r2SCAN+rVV10 predicts that the etch step (*O)2SiF2 + PF3(g) → (*O)SiF3 + *OPF2 (PF3 breaking the Si-O back bond) on OH-terminated α-quartz SiO2(0001) (geminal silanols, 9.7 OH/nm²) (1.44 nm² cell) (remark: charges from the smooth valence density) has a total Bader charge Q of the gas-derived atoms in the TS structure of -0.15 e and a Bader charge summed over all atoms from the incoming gas in the adsorbed-product configuration of -0.09 e.
r2SCAN+rVV10 predicts that the reaction H2 → H* + H* (dissociative adsorption) on bare amorphous InGaZnO4 (1.16 nm² cell) (remark: one patch of a glass that a learned potential made; charges from the smooth valence density) has a total Bader charge of the atoms that came from the gas (at the transition state) of 0.03 e.
r2SCAN+rVV10 gives the etch step (*N)2(*NH)SiF + HF(g) → (*N)2SiF2···*NH2 (HF adding across the Si-N back bond (to *NH)) on β-Si3N4(0001) with 6.0 F and 6.0 NH per nm² (1.50 nm² cell) (remark: charges from the smooth valence density) a total Bader charge Q of the gas-derived atoms in the TS structure of -0.19 e and a Bader charge summed over all atoms from the incoming gas in the adsorbed-product configuration of -0.33 e.
r2SCAN+rVV10 predicts that the etch step *NH + HCl(g) → Cl (on 1 Ga) + *NH-H (HCl splitting its H-Cl bond) on GaN(10-10) with all top-layer Ga and N atoms singly terminated by NH2 and H, respectively (0.99 nm² cell) (remark: the saddle covers only a later part of the step; charges from the smooth valence density) has a total Bader charge Q of the gas-derived atoms in the TS structure of -0.29 e.